Simulation summary

GGA-PBEsol run on elemental ruthenium in P63/mmc, No. 194, gold impurity atom on the (0001) facet, unreconstructed, with the A step (close-packed, with a square microfacet), on the vicinal (01-19) surface with terraces 10.5 Å wide on average, between A and B steps in turn, one Au per 8.1 Å of step, with Au attached to the step as an adatom (remark: converged only to about 0.04 eV) finished: WF shift vs. the pristine surface = 0.02 eV